* amorphous oxide with a metal composition of In:Ga:Zn = 2:1:1, O atom (neighbours In at 2.05 Å (which has 5 O), In at 2.12 Å (5 O), In at 2.13 Å (6 O)), defect-free quenched configuration #6, spectral broadening 1 eV, measured ZnO peak used as the energy calibration standard: r2SCAN with half a core hole (remark: not checked against measurements; a learned potential made the glass) peak cross-section of the O K-edge absorption (1st of 3 peaks) 1.09 Mb, peak cross-section of the O K-edge absorption (2nd of 3 peaks) 0.98 Mb, peak cross-section of the O K-edge absorption (3rd of 3 peaks) 0.85 Mb
* an N dangling bond (backed by two Si) with added OH near the interface of nitrided SiO2 on Si(001), 2.0 Å into the amorphous SiO2 from interface 2: HSE06 (remark: one site in one model; the site was built around H, so may be tight; a lower structure may be missing; not checked against measurements) passivation reaction energy (negative if exothermic) exchanging atoms with O2 molecules and H2 molecules (Fermi level at mid-gap of Si) -1.33 eV, passivation reaction energy (negative if exothermic) from H2O, releasing 1/2 H2 (Fermi level at mid-gap of Si) 1.28 eV
* transition state of the gas-phase oxidative addition Ru(cod)(CO)2 + H2O → RuH(cod)(OH)(CO)2, singlet path; cod: 1,5-cyclooctadiene: ωB97X-D3(BJ) O-H distance (breaking bond) 1.42 Å, O-H Mayer bond order (breaking bond) 0.29, Ru-O distance (forming bond) 2.14 Å, Ru-O Mayer bond order (forming bond) 0.56, Ru-H distance (forming bond) 1.65 Å, Ru-H Mayer bond order (forming bond) 0.56
* orthorhombic antipolar ZrO2 (space group No. 61, Pbca) containing gallium on 6.25% of its cation sites and charge-balancing oxygen vacancies on 1.56% of its O sites, epitaxial constraint: polar phase (001), biaxial strain -1%, orientation of lowest energy for this phase, 1 SQS, Zr30Ga2O63: LDA (remark: not checked against measurements) energy relative to the polar Pca21 film -1.4 meV per formula unit
* h-BN [P63/mmc], O on N's site next to a vacancy of B, at the measured lattice, charge 0, C2v symmetry: PBEsol mean distance from O to 2 B neighbours (for the defect's O) 1.391 Å
* niobium boride Nb3B4 [Immm, orthorhombic]: RPBE (remark: not checked against measurements) ballistic conductance per area (across the (111) plane) 0.726 ×10¹⁵ S/m², ballistic conductance per area (mean over all planes) 0.713 ×10¹⁵ S/m²
* aqueous reaction H2O2 + H8O6Si4 (SMILES O[Si]1(O)O[SiH2]O[SiH2]O[SiH2]O1) → Si(OH)2(OOH)(OSiH2OSiH2OSiH2OH), 1 molar in pure water, molecules treated as undissociated, explicit solvent omitted: ωB97M-V/SMD//B3LYP-D4 (remark: checked against only a few measurements) Gibbs energy of reaction at 25 °C 51.2 kJ/mol, electronic energy of reaction 6.7 kJ/mol
* V_Si near the Si2N2O/Si(001) interface, 0.9 Å into Si from interface 1, site bonded to 2 N and 2 Si: HSE06 (remark: one site in one model; a nearby site is lower; a lower state of another sort isn't counted; includes a wider rearrangement of the stack; the carrier is trapped on other atoms nearby; its rebonding leaves an atom further out short of a bond; this method missed its lab check) transition level above valence band of amorphous Si2N2O (+1/0) 1.92 eV, transition level below conduction band of amorphous Si2N2O (+1/0) 3.09 eV, transition level above valence band of Si (0/-1) 0.95 eV, transition level below conduction band of Si (0/-1) 0.17 eV, transition level above valence band of amorphous Si2N2O (0/-1) 2.45 eV, transition level below conduction band of amorphous Si2N2O (0/-1) 2.56 eV
* β-Si3N4 (0001) with surface densities of 6.0 nm⁻² for OH and 6.0 nm⁻² for NH, F atom (bonded to B) of intact adsorbed BF3, areal coverage of 0.67 per square nanometer: r2SCAN ΔSCF on r2SCAN+rVV10 geometries (remark: not checked against measurements; the surface is metastable, as it has a lower form; a bond of the surface opens) core-level F 1s binding-energy shift (relative to F bonded to B in gaseous BF3) -4.03 eV, initial-state part of the F 1s shift (relative to F bonded to B in gaseous BF3) -2.66 eV, final-state (screening) part of the F 1s shift (relative to F bonded to B in gaseous BF3) -1.37 eV
* bare Ru(0001), band of the C-C stretch of CH bonded to two C and two Ru (mixed with the Ru-C stretch of C bonded to two C and four Ru; bend of CH bonded to two C and two Ru; the lower in wavenumber of 2 such; one mode per cell) at the reacting site after the step RuCp2 → C10H9Ru* + H* (RuCp2 dissociates at a C-H bond of a ring), 1.0 nm² cell: r2SCAN+rVV10 (remark: not checked against measurements; the product may have lower forms) infrared intensity (per cell, field normal to the surface) 0.5 km/mol
* alpha-quartz SiO2 [P3221], C on O's site next to interstitial Li, in its lowest form at each charge: HSE06 (remark: the supercell may bias an open shell's anisotropy; not checked against measurements) slope of the formation energy with tensile biaxial strain in the (001) plane (charge 0) -43 meV/%, slope of the formation energy with tensile strain under uniaxial stress along [100] (charge 0, minimum over orientations) -47 meV/%, slope of the formation energy with tensile strain under uniaxial stress along [100] (charge 0, maximum over orientations) 5 meV/%
* platinum dialuminide (PtAl2) [Fm-3m, cubic], free-standing 2.29 nm thick (110) film, 11-layer slab: RPBE on rescaled r2SCAN geometries (remark: not checked against measurements) excess energy over the bulk crystal (0 K) 0.115 eV/atom, excess energy per nominal surface area (0 K) 1.20 J/m²